At the r²SCAN+rVV10 level, barium-doped Hf0.5Zr0.5O2 in the polar Pca2_1 phase, Ba on 3.12% of cation sites with compensating V_O on 1.56% of O sites (lattice-matched to the polar phase's (001) plane under +3% biaxial strain, own minimum-energy orientation, cation disorder from a single Zr16Hf15BaO63 SQS) shows a mean Bader charge of Ba of 1.54 e, a mean Bader charge of Hf of 2.73 e, a mean Bader charge of Zr of 2.69 e and a mean Bader charge of O of -1.36 e.